Relaxed structures from a DFT study of interstitial Zn at the As core of the perfect 60° dislocation in GaAs (F-43m)

They can include metastable forms and reference structures, such as a clean host or a free molecule. Learned potentials proposed many of the starting structures, and made any amorphous part.

The defect in the dipole's cell (As288Ga288Zn, charge +2), relaxed in r2SCAN:
577
Lattice="18.9511 -19.7375 -0.8986 22.6495 19.7375 0.508 0 0 16.0337" pbc="T T T"
As 24.824 -0.431 -0.228
As 23.017 -3.705 0.011
Ga 18.35 -2.874 -0.004
Ga 25.324 -2.867 0.015
Ga 23.182 -6.168 0.141
As 16.108 -3.746 0.082
As 20.639 -16.853 0.212
Ga 23.011 -16.013 0.208
As 23.183 -13.55 0.238
As 25.605 -10.269 0.233
Ga 20.926 -9.448 0.223
As 20.875 -6.987 0.161
As 27.958 -6.917 0.208
Ga 16.27 -6.196 0.222
As 30.338 -3.433 0.19
Ga 16.121 -16.035 0.269
As 16.276 -13.581 0.326
Ga 25.544 -12.756 0.254
Ga 18.576 -12.737 0.266
As 18.623 -10.28 0.266
Ga 27.95 -9.434 0.274
Ga 30.3 -5.988 0.274
Ga 11.661 -3.2 0.32
Ga 14.071 -9.491 0.385
As 14.016 -7.065 0.384
As 11.786 -10.292 0.508
Ga 32.878 -2.736 0.495
Ga 9.465 -6.404 0.612
As 7.152 -7.061 0.719
As 9.449 -4.008 0.718
As 40.425 -0.433 0.666
As 33.503 -0.316 0.738
Ga 35.913 0.446 0.694
As 36.461 2.869 0.838
Ga 5.156 -2.864 0.87
Ga 32.14 3.968 1.008
Ga 34.445 7.038 0.96
As 5.675 -0.434 1.074
Ga 8.058 0.376 1.089
Ga 1.191 0.45 1.051
As 29.904 3.111 1.143
As 32.132 6.357 1.059
As 8.811 2.755 1.151
Ga 27.563 7.071 1.24
Ga 29.811 10.266 1.161
Ga 11.357 3.484 1.287
As 11.315 6.017 1.264
Ga 13.661 6.937 1.334
As 13.658 9.452 1.28
As 27.519 9.491 1.256
Ga 25.327 13.586 1.338
Ga 25.451 3.743 1.413
As 18.413 6.162 1.413
As 25.315 6.188 1.354
Ga 20.722 6.989 1.406
As 20.672 9.449 1.378
Ga 16.006 10.278 1.352
Ga 22.976 10.283 1.351
As 23.025 12.74 1.38
As 16.064 12.764 1.356
Ga 18.425 13.56 1.398
As 25.493 16.042 1.419
As 16.27 2.852 1.471
As 23.215 2.863 1.506
Ga 18.579 3.701 1.497
As 18.621 16.024 1.459
Ga 20.993 16.867 1.467
As 14.442 -0.512 1.58
Ga 16.707 0.41 1.658
Ga 23.626 0.425 1.734
As 21.367 -0.437 1.75
As 28.275 -0.357 1.774
As 19.524 -3.712 2.021
Ga 21.803 -2.877 1.986
As 26.606 -3.654 2.063
Ga 14.945 -2.93 2.064
Ga 28.951 -2.768 2.122
Zn 11.171 -0.496 2.119
Ga 30.27 0.904 2.066
Ga 19.53 -16.015 2.224
Ga 22.033 -12.726 2.243
As 22.091 -10.262 2.229
Ga 24.42 -9.447 2.226
As 17.423 -7.01 2.225
As 24.389 -6.973 2.162
Ga 19.703 -6.169 2.158
Ga 26.716 -6.133 2.188
As 17.199 -16.881 2.26
As 19.707 -13.558 2.263
Ga 15.181 -12.734 2.345
As 29.117 -10.311 2.299
Ga 17.484 -9.46 2.275
As 31.476 -6.883 2.31
As 15.202 -10.298 2.373
Ga 12.869 -6.281 2.404
As 12.753 -3.847 2.378
Ga 10.639 -9.532 2.535
Ga 33.855 -6.118 2.456
As 34.015 -3.635 2.506
As 10.611 -7.127 2.593
Ga 36.451 -2.86 2.57
As 36.97 -0.429 2.687
Ga 39.35 0.424 2.678
Ga 6.064 -6.229 2.751
Ga 8.44 -3.164 2.783
Ga 32.572 0.731 2.786
As 6.135 -3.79 2.852
Ga 35.463 3.788 2.862
As 35.54 6.211 2.942
As 2.266 -0.408 3.05
As 33.173 3.086 2.981
Ga 4.631 0.458 3.088
As 5.192 2.878 3.111
Ga 7.628 3.641 3.147
Ga 30.997 7.111 3.087
As 30.964 9.515 3.144
As 8.883 -0.752 3.165
Ga 28.764 3.904 3.165
As 7.753 6.125 3.167
As 28.719 6.311 3.227
Ga 10.131 6.904 3.246
As 24.112 9.456 3.348
Ga 12.488 10.327 3.263
Ga 26.392 10.299 3.277
As 26.417 12.737 3.326
As 12.683 2.759 3.351
As 26.6 2.915 3.424
Ga 15.031 3.672 3.438
As 14.887 6.144 3.364
As 21.887 6.163 3.415
Ga 17.222 6.981 3.404
Ga 24.166 7.007 3.362
As 17.184 9.453 3.366
Ga 19.515 10.27 3.383
As 19.572 12.734 3.4
Ga 21.9 13.567 3.395
Ga 24.426 16.894 3.441
As 19.774 2.864 3.527
Ga 22.051 3.709 3.496
As 22.095 16.026 3.46
Ga 13.304 0.358 3.56
As 17.9 -0.44 3.714
Ga 20.168 0.419 3.712
Ga 27.047 0.5 3.726
As 24.825 -0.431 3.781
As 23.018 -3.705 4.02
Ga 18.347 -2.876 4.002
Ga 25.325 -2.867 4.023
Ga 23.183 -6.168 4.15
As 16.105 -3.75 4.085
As 20.64 -16.853 4.22
Ga 23.012 -16.012 4.223
As 23.184 -13.549 4.247
As 25.605 -10.267 4.242
Ga 20.927 -9.448 4.231
As 20.875 -6.987 4.17
As 27.958 -6.916 4.217
Ga 16.271 -6.2 4.227
As 30.338 -3.433 4.198
Ga 16.122 -16.035 4.277
As 16.276 -13.581 4.334
Ga 25.544 -12.754 4.267
Ga 18.577 -12.737 4.275
As 18.623 -10.281 4.274
Ga 27.951 -9.432 4.284
Ga 30.301 -5.987 4.283
Ga 14.069 -9.488 4.388
As 14.014 -7.059 4.39
Ga 11.643 -3.079 4.428
As 11.785 -10.29 4.517
Ga 32.878 -2.736 4.503
As 11.149 -0.654 4.508
Ga 9.471 -6.393 4.629
As 7.157 -7.054 4.732
As 40.425 -0.433 4.673
As 33.503 -0.316 4.747
Ga 35.913 0.447 4.702
As 9.46 -3.999 4.757
As 36.461 2.869 4.846
Ga 5.164 -2.857 4.89
Ga 32.14 3.969 5.016
Ga 34.445 7.039 4.968
As 5.697 -0.427 5.092
Ga 1.19 0.45 5.06
As 32.132 6.358 5.068
Ga 8.084 0.416 5.181
As 8.816 2.788 5.162
As 29.904 3.111 5.152
Ga 27.565 7.073 5.249
Ga 29.813 10.272 5.171
Ga 11.36 3.492 5.32
As 11.314 6.025 5.273
Ga 13.658 6.94 5.348
As 13.659 9.454 5.289
As 27.522 9.494 5.265
Ga 25.329 13.589 5.349
Ga 25.451 3.744 5.422
As 18.412 6.161 5.423
As 25.316 6.189 5.363
Ga 20.721 6.989 5.415
As 20.672 9.449 5.387
Ga 16.006 10.279 5.362
Ga 22.976 10.283 5.36
As 23.027 12.741 5.389
As 16.065 12.765 5.365
Ga 18.425 13.561 5.407
As 25.499 16.045 5.428
As 16.264 2.853 5.486
As 23.215 2.863 5.516
Ga 18.575 3.7 5.508
As 18.621 16.024 5.467
Ga 20.993 16.867 5.475
As 14.452 -0.532 5.622
Ga 16.704 0.414 5.673
Ga 23.624 0.425 5.741
As 21.364 -0.436 5.758
As 28.276 -0.356 5.782
As 19.521 -3.712 6.029
Ga 21.8 -2.877 5.992
As 26.606 -3.654 6.072
Ga 14.942 -2.958 6.075
Ga 28.951 -2.768 6.13
Ga 30.271 0.905 6.075
Ga 19.531 -16.016 6.233
As 22.092 -10.262 6.238
Ga 24.421 -9.447 6.236
As 17.422 -7.009 6.233
As 24.389 -6.972 6.17
Ga 19.701 -6.169 6.165
Ga 26.717 -6.133 6.196
As 17.2 -16.882 6.267
As 19.707 -13.558 6.272
Ga 22.033 -12.726 6.253
As 29.117 -10.308 6.309
Ga 17.483 -9.459 6.283
As 31.476 -6.882 6.319
Ga 15.181 -12.731 6.351
As 15.2 -10.295 6.378
Ga 12.871 -6.288 6.415
As 12.757 -3.867 6.41
Ga 10.638 -9.532 6.545
Ga 33.855 -6.118 6.464
As 34.015 -3.634 6.514
As 10.613 -7.13 6.606
Ga 36.451 -2.86 6.578
As 36.97 -0.429 6.695
Ga 39.35 0.423 6.686
Ga 6.067 -6.217 6.762
Ga 8.441 -3.103 6.808
Ga 32.573 0.731 6.795
As 6.146 -3.781 6.866
Ga 35.463 3.789 6.87
As 33.173 3.087 6.989
As 35.54 6.212 6.95
As 9.03 -0.736 7.131
As 2.264 -0.409 7.057
Ga 4.631 0.451 7.099
As 5.194 2.875 7.122
Ga 30.997 7.111 7.096
Ga 7.632 3.647 7.169
Ga 28.764 3.904 7.174
As 7.754 6.129 7.179
As 28.719 6.311 7.235
As 30.964 9.514 7.153
As 12.674 2.731 7.346
Ga 10.132 6.907 7.258
Ga 12.488 10.328 7.273
Ga 26.393 10.303 7.286
As 26.421 12.74 7.335
As 26.6 2.915 7.432
Ga 15.002 3.658 7.449
As 14.884 6.136 7.372
As 21.887 6.163 7.424
Ga 17.216 6.978 7.413
Ga 24.166 7.008 7.371
As 17.183 9.451 7.374
As 24.113 9.457 7.357
Ga 19.513 10.269 7.391
As 19.572 12.734 7.408
Ga 21.9 13.567 7.403
Ga 24.427 16.893 7.449
Ga 13.14 0.274 7.498
As 19.773 2.865 7.536
Ga 22.049 3.709 7.505
As 22.095 16.026 7.468
As 17.897 -0.439 7.727
Ga 20.165 0.419 7.72
Ga 27.047 0.499 7.733
As 24.825 -0.431 7.787
As 23.017 -3.705 8.027
Ga 18.343 -2.875 8.01
Ga 25.324 -2.867 8.031
As 16.105 -3.75 8.103
As 20.639 -16.853 8.229
Ga 23.012 -16.013 8.23
Ga 20.926 -9.448 8.239
As 20.875 -6.987 8.177
As 27.958 -6.915 8.226
Ga 16.27 -6.197 8.238
Ga 23.182 -6.168 8.158
As 30.338 -3.432 8.207
Ga 16.122 -16.037 8.284
As 16.277 -13.583 8.339
As 23.184 -13.549 8.257
Ga 25.544 -12.753 8.277
Ga 18.577 -12.737 8.283
As 18.623 -10.28 8.282
As 25.604 -10.266 8.252
Ga 27.95 -9.431 8.293
Ga 30.3 -5.987 8.292
Ga 14.07 -9.491 8.397
As 14.017 -7.066 8.4
Ga 11.639 -3.023 8.428
As 11.13 -0.648 8.416
As 11.786 -10.291 8.526
Ga 32.878 -2.736 8.512
Ga 9.469 -6.38 8.636
As 7.158 -7.054 8.74
As 40.424 -0.433 8.681
Ga 35.913 0.446 8.711
As 9.47 -3.994 8.758
As 33.503 -0.316 8.755
Ga 5.158 -2.854 8.895
As 36.461 2.869 8.854
Ga 32.14 3.968 9.025
Ga 34.445 7.039 8.976
As 5.7 -0.436 9.095
Ga 1.188 0.45 9.067
Ga 8.112 0.353 9.104
As 32.132 6.357 9.076
As 8.816 2.755 9.164
As 29.904 3.11 9.16
Ga 29.813 10.274 9.179
Ga 11.349 3.475 9.303
As 11.314 6.016 9.279
Ga 27.564 7.074 9.257
As 13.658 9.453 9.297
As 27.522 9.494 9.273
Ga 25.451 3.745 9.43
As 18.411 6.16 9.43
As 25.316 6.189 9.371
Ga 13.654 6.937 9.352
Ga 20.718 6.989 9.423
As 20.671 9.448 9.395
Ga 16.005 10.278 9.369
Ga 22.975 10.283 9.368
As 23.026 12.74 9.397
As 16.064 12.764 9.373
Ga 18.425 13.561 9.415
Ga 25.327 13.589 9.357
As 25.497 16.043 9.436
As 16.26 2.848 9.489
As 23.215 2.863 9.524
Ga 18.567 3.698 9.515
As 18.62 16.024 9.475
Ga 20.992 16.867 9.482
As 14.447 -0.531 9.582
Ga 16.681 0.403 9.685
Ga 23.626 0.426 9.748
As 21.368 -0.436 9.763
As 28.274 -0.356 9.791
As 19.523 -3.712 10.035
Ga 21.8 -2.876 10
As 26.605 -3.654 10.081
Ga 14.934 -2.927 10.086
Ga 28.95 -2.768 10.139
Ga 30.27 0.904 10.083
Ga 19.53 -16.015 10.241
As 22.09 -10.261 10.247
Ga 24.42 -9.447 10.245
As 17.424 -7.01 10.241
As 24.388 -6.972 10.18
Ga 19.702 -6.168 10.173
Ga 26.716 -6.133 10.205
As 17.198 -16.88 10.277
As 19.706 -13.558 10.281
Ga 22.032 -12.725 10.26
As 29.117 -10.311 10.317
Ga 17.484 -9.459 10.291
As 31.476 -6.882 10.327
Ga 15.183 -12.74 10.357
As 15.206 -10.307 10.381
Ga 12.87 -6.281 10.417
As 12.756 -3.864 10.396
Ga 33.855 -6.118 10.473
As 34.015 -3.634 10.523
Ga 10.638 -9.53 10.553
As 10.612 -7.128 10.61
Ga 36.451 -2.859 10.586
As 36.97 -0.429 10.704
Ga 39.35 0.424 10.695
Ga 6.067 -6.214 10.767
Ga 8.448 -3.1 10.8
Ga 32.572 0.73 10.803
As 6.151 -3.78 10.868
Ga 35.463 3.787 10.878
As 33.173 3.085 10.997
As 35.54 6.209 10.958
As 9.044 -0.733 11.109
As 2.262 -0.41 11.063
Ga 4.629 0.448 11.09
As 5.195 2.871 11.127
Ga 30.997 7.111 11.104
Ga 7.637 3.634 11.159
Ga 28.764 3.903 11.182
As 7.755 6.12 11.184
As 28.719 6.31 11.243
As 30.964 9.514 11.16
As 12.671 2.721 11.337
Ga 10.132 6.902 11.259
Ga 12.487 10.327 11.279
Ga 26.393 10.303 11.294
As 26.421 12.741 11.343
As 26.6 2.915 11.44
Ga 14.998 3.653 11.449
As 14.882 6.133 11.377
As 21.887 6.164 11.431
Ga 17.214 6.976 11.419
Ga 24.166 7.009 11.379
As 17.182 9.45 11.382
As 24.113 9.458 11.365
Ga 19.512 10.269 11.399
As 19.571 12.733 11.416
Ga 21.899 13.567 11.41
Ga 13.139 0.26 11.457
As 19.773 2.865 11.541
Ga 22.049 3.71 11.512
As 22.092 16.025 11.476
Ga 24.422 16.893 11.454
As 17.915 -0.44 11.722
Ga 20.175 0.42 11.727
Ga 27.045 0.499 11.742
As 24.824 -0.43 11.797
As 23.016 -3.704 12.036
Ga 18.347 -2.876 12.017
Ga 25.323 -2.866 12.04
As 16.108 -3.747 12.103
As 20.639 -16.854 12.237
Ga 23.012 -16.014 12.232
Ga 20.925 -9.447 12.248
As 20.874 -6.986 12.187
As 27.958 -6.917 12.234
Ga 16.273 -6.194 12.244
Ga 23.181 -6.167 12.167
As 30.337 -3.433 12.215
Ga 16.121 -16.035 12.294
As 23.184 -13.551 12.264
Ga 25.546 -12.759 12.281
Ga 18.575 -12.736 12.292
As 18.622 -10.28 12.292
As 25.605 -10.27 12.26
Ga 27.95 -9.434 12.301
Ga 30.3 -5.988 12.3
As 16.275 -13.581 12.352
Ga 14.076 -9.508 12.398
As 14.027 -7.088 12.386
Ga 11.646 -3.033 12.41
As 11.135 -0.657 12.402
As 11.786 -10.294 12.532
Ga 32.878 -2.736 12.52
Ga 9.469 -6.383 12.641
As 7.157 -7.055 12.746
As 40.424 -0.433 12.69
Ga 35.913 0.446 12.72
As 9.472 -3.995 12.755
As 33.503 -0.316 12.764
Ga 5.151 -2.859 12.891
As 36.461 2.869 12.863
Ga 32.139 3.967 13.033
Ga 34.444 7.036 12.984
As 5.69 -0.439 13.095
Ga 8.099 0.346 13.062
Ga 1.189 0.449 13.073
As 32.131 6.355 13.084
As 8.812 2.745 13.167
As 29.904 3.109 13.168
Ga 29.812 10.272 13.186
Ga 11.342 3.468 13.283
As 11.315 6.011 13.284
Ga 27.564 7.073 13.265
As 13.658 9.452 13.305
As 27.521 9.493 13.281
Ga 25.451 3.744 13.438
As 18.412 6.16 13.436
As 25.316 6.188 13.379
Ga 13.655 6.935 13.355
Ga 20.719 6.989 13.431
As 20.671 9.448 13.403
Ga 16.005 10.278 13.377
Ga 22.975 10.283 13.376
As 23.024 12.739 13.405
As 16.064 12.764 13.381
Ga 18.425 13.56 13.423
Ga 25.325 13.587 13.362
As 25.492 16.041 13.442
As 16.264 2.844 13.491
As 23.215 2.863 13.531
Ga 18.57 3.699 13.52
As 18.62 16.024 13.484
Ga 20.992 16.867 13.491
As 14.476 -0.532 13.566
Ga 16.708 0.398 13.675
As 21.366 -0.436 13.775
As 28.274 -0.357 13.799
Ga 23.625 0.425 13.759
As 19.522 -3.712 14.046
Ga 21.8 -2.876 14.011
As 26.605 -3.654 14.089
Ga 14.954 -2.925 14.094
Ga 28.95 -2.768 14.147
Ga 30.27 0.903 14.092
Ga 19.53 -16.016 14.249
As 24.388 -6.972 14.187
Ga 19.701 -6.167 14.183
Ga 26.716 -6.133 14.213
As 17.199 -16.881 14.285
As 19.706 -13.558 14.289
Ga 22.032 -12.726 14.267
As 22.09 -10.262 14.255
As 29.117 -10.315 14.325
Ga 17.482 -9.457 14.301
Ga 24.42 -9.447 14.252
As 17.421 -7.007 14.251
As 31.476 -6.884 14.335
As 12.794 -3.927 14.345
Ga 15.181 -12.733 14.371
As 15.201 -10.297 14.398
Ga 12.887 -6.335 14.405
Ga 33.855 -6.119 14.481
As 34.015 -3.635 14.531
Ga 10.636 -9.537 14.559
As 10.614 -7.136 14.613
Ga 36.451 -2.86 14.595
As 36.97 -0.43 14.713
Ga 39.35 0.424 14.704
Ga 6.061 -6.226 14.772
Ga 8.425 -3.134 14.786
Ga 32.572 0.731 14.812
As 6.129 -3.79 14.872
Ga 35.463 3.788 14.887
As 33.173 3.086 15.006
As 35.54 6.211 14.968
As 8.915 -0.735 15.128
As 2.261 -0.41 15.073
Ga 4.626 0.453 15.088
As 5.193 2.873 15.135
Ga 30.996 7.108 15.112
Ga 7.635 3.627 15.158
Ga 28.763 3.902 15.19
As 7.755 6.115 15.193
As 30.962 9.51 15.168
As 28.718 6.309 15.251
Ga 10.131 6.897 15.263
Ga 12.487 10.325 15.287
Ga 26.391 10.299 15.301
As 12.681 2.771 15.353
As 26.599 2.914 15.449
As 14.889 6.145 15.385
As 21.886 6.163 15.439
Ga 17.222 6.982 15.427
Ga 24.166 7.007 15.387
As 17.184 9.454 15.39
As 24.111 9.456 15.373
Ga 19.514 10.27 15.407
As 19.572 12.734 15.424
As 26.416 12.736 15.35
Ga 21.9 13.567 15.419
Ga 13.326 0.39 15.467
As 19.774 2.865 15.549
Ga 15.029 3.674 15.457
Ga 22.05 3.709 15.52
As 22.094 16.026 15.485
Ga 24.424 16.892 15.462
As 17.906 -0.44 15.735
Ga 20.172 0.421 15.74
Ga 27.046 0.499 15.751
As 11.236 -0.821 15.865
